Computed values

## Pb₂TiVO₆ (Pmm2, #25)
r2SCAN+U results
G: 46 GPa
modulus of elasticity in tension: 114 GPa